Ba3SrTaNbO9 (space group P3m1); DFT (PBEsol) (remark: doubtful: the cell and its end members may not have kept one structure); ΔH_mix relative to Ba3SrTa2O9 (P-3m1) and Ba3SrNb2O9 (P-3m1) -0.170 meV/atom